Simulation summary

tetragonal TiSi5N8 in I-4, under 6 GPa by GFN1-xTB (tight binding) (remark: doubtful) => hole mass (harmonic mean over directions) 2.707 m_e
ScBiAl2O6 in R3 by DFT-PBEsol => hole mass (harmonic mean over directions) 1.727 m_e